Calculated properties

Calculations on TlSbO3 (P6322) with r²SCAN+rVV10 yield a total magnetic moment per atom of 0.00 Bohr magnetons per atom. With r²SCAN, we obtain for tetragonal NaHf$_{12}$Ru$_{10}$Bi$_{4}$ (No. 123) a total magnetic moment per atom of 0.00 Bohr magnetons per atom.